Simulation summary

r2SCAN run on amorphous Ga-Zn-O with Ga:Zn = 1:5, Zn atom (bonded to 4 O; 3.53 Å from the defect) at an O vacancy holding one H (charge +1; as H on metal; the missing O was bonded to 4 Zn; nearest metals Zn at 1.6 Å, Zn at 2.0 Å, Zn at 2.1 Å, Zn at 2.9 Å and Zn at 3.5 Å) (remark: such values missed their lab check; a learned potential made the glass) finished: nuclear quadrupole coupling constant C_Q of ⁶⁷Zn = 14.4 MHz, quadrupolar asymmetry = 0.59